| formula | symmetry | theory | remark | result |
|---|---|---|---|---|
| orthorhombic Pd₃Pt₂Sb | No. 65 | r2SCAN | - | single-crystal elastic constant C11 231 GPa; single-crystal elastic constant C12 180 GPa; single-crystal elastic constant C13 163 GPa; single-crystal elastic constant C22 228 GPa; single-crystal elastic constant C23 193 GPa; single-crystal elastic constant C33 231 GPa |
| orthorhombic Ba₂GaSb₂ | No. 72 | r2SCAN+rVV10 | - | single-crystal elastic constant C44 8.7 GPa; single-crystal elastic constant C55 11.1 GPa; single-crystal elastic constant C66 11.3 GPa |
| rhombohedral Fe₁₂GaSi₃ | No. 166 | r2SCAN | elastically unstable | single-crystal elastic constant C11 268 GPa; single-crystal elastic constant C12 154 GPa; single-crystal elastic constant C13 91.8 GPa; single-crystal elastic constant C33 320 GPa; single-crystal elastic constant C44 31.2 GPa; single-crystal elastic constant C14 67.2 GPa |
| triclinic C₁₆H₁₄FeN₆S₄ | No. 2 | r2SCAN+rVV10 | - | single-crystal elastic constant C45 -2.7 GPa; single-crystal elastic constant C46 6.9 GPa; single-crystal elastic constant C56 2.1 GPa |
| hexagonal Mg₃Ir₂In₃ | No. 189 | r2SCAN | - | single-crystal elastic constant C11 131 GPa; single-crystal elastic constant C12 79.9 GPa; single-crystal elastic constant C13 59.4 GPa; single-crystal elastic constant C33 130 GPa; single-crystal elastic constant C44 43.8 GPa |
| hexagonal ScZnGa | No. 186 | r2SCAN | - | single-crystal elastic constant C11 196 GPa; single-crystal elastic constant C12 59.3 GPa; single-crystal elastic constant C13 39.7 GPa; single-crystal elastic constant C33 158 GPa; single-crystal elastic constant C44 82.6 GPa |
| orthorhombic Ni₃RhSi₂ | No. 26 | r2SCAN | - | single-crystal elastic constant C44 62.5 GPa; single-crystal elastic constant C55 130 GPa; single-crystal elastic constant C66 86.8 GPa |
| monoclinic La(CN₂)Cl | No. 11 | r2SCAN | - | single-crystal elastic constant C44 42.3 GPa; single-crystal elastic constant C55 24.9 GPa; single-crystal elastic constant C66 46.2 GPa; single-crystal elastic constant C15 -12.2 GPa; single-crystal elastic constant C25 0.7 GPa; single-crystal elastic constant C35 -3.6 GPa |
| monoclinic Y₃Pd₄Ga₂ | No. 12 | r2SCAN | - | single-crystal elastic constant C11 119 GPa; single-crystal elastic constant C12 105 GPa; single-crystal elastic constant C13 76.8 GPa; single-crystal elastic constant C22 145 GPa; single-crystal elastic constant C23 105 GPa; single-crystal elastic constant C33 111 GPa |
| cubic Zn₃Ga | No. 221 | r2SCAN | elastically unstable | single-crystal elastic constant C11 152 GPa; single-crystal elastic constant C12 47.3 GPa; single-crystal elastic constant C44 -7.2 GPa |
| orthorhombic Nb₄Mn₃Ru | No. 47 | r2SCAN | - | single-crystal elastic constant C44 146 GPa; single-crystal elastic constant C55 82.4 GPa; single-crystal elastic constant C66 79.7 GPa |
| monoclinic Cr₂Co₃Ir₃ | No. 6 | r2SCAN | - | single-crystal elastic constant C11 411 GPa; single-crystal elastic constant C12 109 GPa; single-crystal elastic constant C13 136 GPa; single-crystal elastic constant C22 407 GPa; single-crystal elastic constant C23 113 GPa; single-crystal elastic constant C33 388 GPa |
| monoclinic TiNi₄Ge | No. 12 | r2SCAN | - | single-crystal elastic constant C44 64.8 GPa; single-crystal elastic constant C55 53.9 GPa; single-crystal elastic constant C66 74.3 GPa; single-crystal elastic constant C15 37.2 GPa; single-crystal elastic constant C25 -37.4 GPa; single-crystal elastic constant C35 6.4 GPa |
| monoclinic C₇H₆FNO | No. 14 | r2SCAN+rVV10 | - | single-crystal elastic constant C11 12.5 GPa; single-crystal elastic constant C12 11.7 GPa; single-crystal elastic constant C13 7.4 GPa; single-crystal elastic constant C22 25.7 GPa; single-crystal elastic constant C23 8.8 GPa; single-crystal elastic constant C33 30.9 GPa |
| monoclinic SrAuSn₂ | No. 11 | r2SCAN | - | single-crystal elastic constant C46 5.1 GPa |
| orthorhombic ordered Cd₀.₂Zn₀.₈Se₀.₈S₀.₂ | No. 44 | r2SCAN | - | single-crystal elastic constant C44 37.8 GPa; single-crystal elastic constant C55 37.0 GPa; single-crystal elastic constant C66 16.3 GPa |
| triclinic C₁₀H₂₂Cl₆Ga₂Se₂ | No. 2 | r2SCAN+rVV10 | - | single-crystal elastic constant C24 0.4 GPa; single-crystal elastic constant C25 1.2 GPa; single-crystal elastic constant C26 3.5 GPa; single-crystal elastic constant C34 -2.9 GPa; single-crystal elastic constant C35 0.6 GPa; single-crystal elastic constant C36 -2.0 GPa |
| Zr2TiIn | P4/mmm | r2SCAN | - | single-crystal elastic constant C11 125 GPa; single-crystal elastic constant C12 65.4 GPa; single-crystal elastic constant C13 88.0 GPa; single-crystal elastic constant C33 128 GPa; single-crystal elastic constant C44 77.6 GPa; single-crystal elastic constant C66 50.5 GPa |
| rhombohedral Y₂BiP | No. 166 | r2SCAN+rVV10 | - | single-crystal elastic constant C11 128 GPa; single-crystal elastic constant C12 38.7 GPa; single-crystal elastic constant C13 54.3 GPa; single-crystal elastic constant C33 124 GPa; single-crystal elastic constant C44 62.9 GPa; single-crystal elastic constant C14 18.5 GPa |
| orthorhombic Mn₃C | No. 62 | r2SCAN | - | single-crystal elastic constant C11 290 GPa; single-crystal elastic constant C12 32.5 GPa; single-crystal elastic constant C13 60.9 GPa; single-crystal elastic constant C22 216 GPa; single-crystal elastic constant C23 54.3 GPa; single-crystal elastic constant C33 245 GPa |
| monoclinic Y₆As₂PS₃ | No. 12 | r2SCAN | - | single-crystal elastic constant C46 -10.5 GPa |
| orthorhombic MgMnSe₂ | No. 33 | r2SCAN+rVV10 | - | single-crystal elastic constant C11 72.9 GPa; single-crystal elastic constant C12 44.2 GPa; single-crystal elastic constant C13 39.6 GPa; single-crystal elastic constant C22 73.8 GPa; single-crystal elastic constant C23 39.5 GPa; single-crystal elastic constant C33 80.4 GPa |
| orthorhombic Hf₂Co₂Cu | No. 71 | r2SCAN | - | single-crystal elastic constant C11 224 GPa; single-crystal elastic constant C12 130 GPa; single-crystal elastic constant C13 125 GPa; single-crystal elastic constant C22 246 GPa; single-crystal elastic constant C23 111 GPa; single-crystal elastic constant C33 258 GPa |
| monoclinic CrGe₂F₆ | No. 15 | r2SCAN+U+rVV10 | elastically unstable | single-crystal elastic constant C44 -6.3 GPa; single-crystal elastic constant C55 6.1 GPa; single-crystal elastic constant C66 4.1 GPa; single-crystal elastic constant C15 -0.4 GPa; single-crystal elastic constant C25 1.4 GPa; single-crystal elastic constant C35 3.5 GPa |